Crystal & Theory & Remark & Harmonic free energy of adsorption at 10 Pa (200 °C) [eV] & Harmonic free energy of adsorption at 10 Pa (300 °C) [eV] & Harmonic free energy of adsorption at 10 Pa (400 °C) [eV] \\
\hline
MoOBr$_2$/Mo(321) & r2SCAN+rVV10//rev-vdW-DF2 & the same calculation in rev-vdW-DF2 missed its lab check on binding energies; a pose with a barely broken bond is lower; some starts fell apart, so it may be short-lived & -5.26 & -4.96 & -4.66 \\